Computed values

C14H8N6Ni2 (space group #15) by r2SCAN+rVV10 shifted to the HSE06 gap -> direct-transition absorption onset at α = 1 × 10⁴ cm⁻¹ 3.92 eV, theoretical absorption onset energy minus bandgap 0.06 eV, direct-transition absorption onset at α = 10 × 10⁴ cm⁻¹ 4.17 eV, α at 589 nm (direct transitions only) 0.00 per μm, theoretical maximum power conversion efficiency of a 0.5 μm thick solar cell from direct absorption 0.1 %
C12H12ClNO5 (space group #4) by r2SCAN+rVV10 shifted to the HSE06 gap -> direct-transition absorption onset at α = 1 × 10⁴ cm⁻¹ 4.79 eV, theoretical absorption onset energy minus bandgap 0.03 eV, direct-transition absorption onset at α = 10 × 10⁴ cm⁻¹ 4.95 eV, α at 589 nm (direct transitions only) 0.00 per μm, theoretical maximum power conversion efficiency of a 0.5 μm thick solar cell from direct absorption 0.0 %
C14H10F6N2 (space group #2) by r2SCAN+rVV10 shifted to the HSE06 gap -> direct-transition absorption onset at α = 1 × 10⁴ cm⁻¹ 4.08 eV, theoretical absorption onset energy minus bandgap 0.00 eV, direct-transition absorption onset at α = 10 × 10⁴ cm⁻¹ 4.37 eV, α at 589 nm (direct transitions only) 0.00 per μm, theoretical maximum power conversion efficiency of a 0.5 μm thick solar cell from direct absorption 0.0 %
Rb2Hg2PdBr8 (space group #12) by r2SCAN+rVV10 shifted to the HSE06 gap -> direct-transition absorption onset at α = 1 × 10⁴ cm⁻¹ 2.83 eV, theoretical absorption onset energy minus bandgap 0.07 eV, direct-transition absorption onset at α = 10 × 10⁴ cm⁻¹ 3.73 eV, α at 589 nm (direct transitions only) 0.00 per μm, theoretical maximum power conversion efficiency of a 0.5 μm thick solar cell from direct absorption 4.9 %
(H3O)Fe(H5O2)F5·2H2O (space group Pc) by r2SCAN+U+rVV10 shifted to the HSE06 gap -> direct-transition absorption onset at α = 1 × 10⁴ cm⁻¹ 5.71 eV, theoretical absorption onset energy minus bandgap 0.51 eV, direct-transition absorption onset at α = 10 × 10⁴ cm⁻¹ 6.41 eV, α at 589 nm (direct transitions only) 0.00 per μm, theoretical maximum power conversion efficiency of a 0.5 μm thick solar cell from direct absorption 0.0 %
C9H8ClCoN3O3 (space group #9) by r2SCAN+rVV10 shifted to the HSE06 gap -> direct-transition absorption onset at α = 1 × 10⁴ cm⁻¹ 3.57 eV, theoretical absorption onset energy minus bandgap 0.02 eV, direct-transition absorption onset at α = 10 × 10⁴ cm⁻¹ 3.92 eV, α at 589 nm (direct transitions only) 0.00 per μm, theoretical maximum power conversion efficiency of a 0.5 μm thick solar cell from direct absorption 1.0 %
Ba2SnS3F2 (space group #62) by r2SCAN shifted to the HSE06 gap -> direct-transition absorption onset at α = 1 × 10⁴ cm⁻¹ 3.47 eV, theoretical absorption onset energy minus bandgap 0.01 eV, direct-transition absorption onset at α = 10 × 10⁴ cm⁻¹ 4.04 eV, α at 589 nm (direct transitions only) 0.00 per μm, theoretical maximum power conversion efficiency of a 0.5 μm thick solar cell from direct absorption 1.4 %
KFe(CO3)2 (space group #148) by r2SCAN+U shifted to the HSE06 gap -> direct-transition absorption onset at α = 1 × 10⁴ cm⁻¹ 3.67 eV, theoretical absorption onset energy minus bandgap 0.13 eV, direct-transition absorption onset at α = 10 × 10⁴ cm⁻¹ 3.81 eV, α at 589 nm (direct transitions only) 0.00 per μm, theoretical maximum power conversion efficiency of a 0.5 μm thick solar cell from direct absorption 0.6 %